Within MACE-MPA-0 (machine-learned potential), the (100) surface of SrAgZnSi2 in I-4m2 (6.4 Å film) is found to have a surface energy of 0.92 J m⁻².